Simulation summary

We ran PBE0-D3(BJ) on a saddle from the learned potential OrbMol-v2 on gas-phase silyl group transfer between RuCl4 and SiH2Cl2 producing Ru(SiHCl2)Cl3 and HCl (remark: not checked against measurements; DFT didn't confirm this saddle; a ground state's spin is unsure) and found that its E(TS) − E(separated reactants), triplet path is 0.3 kJ/mol. When the addition RuOF4(g) + SiH2Cl2(g) → Ru(SiH2ClO)ClF4(g) is calculated with PW6B95-D3(BJ) on a saddle from the learned potential OrbMol-v2 (remark: not checked against measurements; DFT didn't confirm this saddle), the E(TS) − E(separated reactants), triplet path is 123.8 kJ/mol. When the gas-phase ligand exchange TaCp(CO)4 + Al(CH3)3 → Ta(CH3)(CO)4 + Al(CH3)2Cp is calculated with r2SCAN-D4 on a saddle from the learned potential OrbMol-v2 (remark: not checked against measurements; DFT didn't confirm this saddle), the electronic energy change from the separated reactants to the transition structure on the singlet potential energy surface is 255.2 kJ/mol. We ran r2SCAN-D4 on a saddle from the learned potential OrbMol-v2 on the gas-phase ligand exchange Sc(acac)3 + AlH3 → ScH(acac)2 + AlH2(acac) (acac: acetylacetonate) (remark: not checked against measurements; DFT didn't confirm this saddle) and found that its electronic energy change from the separated reactants to the transition structure on the singlet potential energy surface is -32.8 kJ/mol. When the gas-phase insertion SnCl4 + SiHCl → Sn(SiHCl2)Cl3 is calculated with r2SCAN-D4 on a saddle from the learned potential OrbMol-v2 (remark: not checked against measurements; DFT didn't confirm this saddle), the electronic energy change from the separated reactants to the transition structure on the singlet potential energy surface is -32.9 kJ/mol. When the addition OsO4(g) + BCl3(g) → OsO3(BCl2O)Cl(g) is calculated with r2SCAN-D4 on a saddle from the learned potential OrbMol-v2 (remark: not checked against measurements; DFT didn't confirm this saddle), the Eel(TS) − Eel(separated reactants) for singlet step 2 of 2 is 27.2 kJ/mol. When the vapor-phase oxidative addition (OA) step CoCl2 + SiH2Cl2 → CoH(SiHCl2)Cl2 is calculated with PBE0-D3(BJ) on a saddle from the learned potential OrbMol-v2 (remark: not checked against measurements; DFT didn't confirm this saddle), the transition-state electronic energy relative to the separated reactants (quartet path) is 229.4 kJ/mol. We ran r2SCAN-D4 on a saddle from the learned potential OrbMol-v2 on the gas-phase reaction Ru(C2H5)Cp(CO)2 + HOSiH2OSiH2OH → Ru(OSiH2OSiH2OH)Cp(CO)2 + C2H6 (path: proton relay through the neighboring OH; second reactant: a molecular model of a pair of neighbouring silanols; surface modeled: silica) (remark: not checked against measurements; DFT didn't confirm this saddle; the direct proton transfer may be lower) and found that its Eel(TS) − Eel(separated reactants) for singlet step 2 of 2 is 139.9 kJ/mol. We ran r2SCAN-D4 on a saddle from the learned potential OrbMol-v2 on the gas-phase reaction Mo(N(CH3)2)4 + cyclo[NHSiH2NHSiH2] → Mo(NHSiH2NHSiH2N(CH3)2)(N(CH3)2)3 (second reactant: a molecular model of a silazane ring of two Si; surface modeled: silicon nitride) (remark: not checked against measurements; DFT didn't confirm this saddle; a structure keeps a stray imaginary mode) and found that its Eel(TS) − Eel(separated reactants) for singlet step 2 of 2 is -46.0 kJ/mol. We ran r2SCAN-D4 on a saddle from the learned potential OrbMol-v2 on the gas-phase oxidative addition MoI4 + HI → MoHI5 (remark: not checked against measurements; DFT didn't confirm this saddle) and found that its electronic energy change from the separated reactants to the transition structure on the singlet potential energy surface is 71.0 kJ/mol. We ran r2SCAN-D4 on a saddle from the learned potential OrbMol-v2 on the gas-phase ligand-exchange reaction Ru(CH3)F4 + Al(CH3)3 → Ru(CH3)2F3 + Al(CH3)2F (remark: not checked against measurements; DFT didn't confirm this saddle) and found that its transition-state electronic energy relative to the separated reactants (quartet path) is -128.4 kJ/mol.